Q: What does PBEsol give for Ag2TeO3 in C2/m (remark: doubtful)?
A: The hole mass (harmonic mean over directions) is 1.101 m_e.

Q: What does r2SCAN give for Al2GaIn5N8 in Cm (under biaxial strain of -1.2% in the (001) plane)?
A: The hole mass (harmonic mean over directions) is 0.386 m_e, the energy relative to the unstrained cell is 3.565 meV/atom and the mean in-plane stress, positive in tension is -3.351 GPa.

Task: estimate the r2SCAN result for pyrochlore silver tantalate.
Answer: hole mass (harmonic mean over directions) 1.132 m_e

Q: What does PBE give for SnTiBa2O6 in P4/mmm (-2.4% biaxial (100) strain at constant perpendicular cell length) (remark: doubtful)?
A: The hole mass (harmonic mean over directions) is 1.178 m_e.

Q: What does PBEsol give for SnGe3S2Se2 in Pm?
A: The hole mass (harmonic mean over directions) is 0.372 m_e.

Task: estimate the PBE result for Mg4Zn3O7 in R3m.
Answer: hole mass (harmonic mean over directions) 1.234 m_e

Task: estimate the r2SCAN+rVV10 result for Ge2SnZrO6 in Fm-3m (remark: doubtful).
Answer: hole mass (harmonic mean over directions) 1.527 m_e

Q: What does PBEsol give for Cd3SeTe2 in Imm2 (+1.2% [010]/[100] shear strain)?
A: The hole mass (harmonic mean over directions) is 0.130 m_e, the energy relative to the unstrained cell is 0.112 meV/atom and the shear stress is 0.107 GPa.

Q: What does PBEsol give for Ba2YTaF12 in C222 (-2% uniaxial strain along [010]) (remark: doubtful: the differences between the cells may be largely numerical noise or rounding)?
A: The hole mass (harmonic mean over directions) is 6.364 m_e.

Q: What does PBE give for CsGeI2Br in Pmmm (+2% biaxial strain in the (001) plane)?
A: The hole mass (harmonic mean over directions) is 0.432 m_e, the energy relative to the unstrained cell is 3.554 meV/atom and the mean in-plane stress, positive in tension is 0.686 GPa.

Q: What does PBE give for SiO2 (silicon dioxide) in C2/c (under biaxial strain of -0.8% in the (010) plane) (remark: doubtful)?
A: The hole mass (harmonic mean over directions) is 2.738 m_e.

Task: estimate the rSCAN result for TiGeSi2O8 in Immm (under biaxial strain of -2% in the (100) plane).
Answer: hole mass (harmonic mean over directions) 1.360 m_e and energy relative to the unstrained cell 10.86 meV/atom